DFT results

- yttrium silver telluride YAgTe2 [P-421m, #113], (001) surface: r2SCAN E_surf 0.37 J m⁻²
- Sr4LaAsSe4 [I4/m], (001) surface: r2SCAN+rVV10 E_surf 0.56 J m⁻²
- Al3AsS3 [Cmc21, #36], (010) surface: r2SCAN E_surf 0.48 J m⁻²
- Hg5Cd12GeSe6S12 [P1, #1], (101) surface: r2SCAN+rVV10 E_surf 0.40 J m⁻²
- cadmium antimonide CdSb2 [I4122, #98], (411) surface: r2SCAN+rVV10 E_surf 0.56 J m⁻²
- rhenium platinum germanide RePt6Ge [Fm-3m, #225], (331) surface: r2SCAN E_surf 1.57 J m⁻²
- Ta2Ga2C [P63/mmc], (10-11) surface: r2SCAN E_surf 1.89 J m⁻²
- intermetallic Y6Pd16In7 [Fm-3m, #225], (110) surface: r2SCAN E_surf 1.17 J m⁻²
- GeSe [Cmcm, #63], (010) surface: r2SCAN+D4 E_surf 0.13 J m⁻²
- lanthanum yttrium silver fluoride LaY2Ag3F12 [P3, #143], (11-20) surface: r2SCAN E_surf 0.60 J m⁻²
- gallium chromium oxide GaCrO3 [R3c, #161], (11-20) surface: r2SCAN E_surf 1.92 J m⁻²
- Ir2Ga [P4/mmm], (102) surface: r2SCAN E_surf 1.73 J m⁻²